formula; case; theory; remark; isotropic ¹³C hyperfine coupling a [MHz]; axial ¹³C hyperfine coupling b (A∥ = a + 2b) [MHz]; net spin on the atom (in its Voronoi cell) [electrons]; net s spin on the atom (in its PAW sphere) [electrons]; net p spin on the atom (in its PAW sphere) [electrons]
cubic diamond (C); complex of substitutional Mg and substitutional Sn, charge +2, spin 1, about C3v symmetry, nucleus: C with 3 C at 1.50 to 1.51 Å and 1 Sn at 2.01 Å, with the most spin, mean of 3 alike; HSE06; probably depends on the cell's size; 19.0; 13.7; 0.227; 0.010; 0.150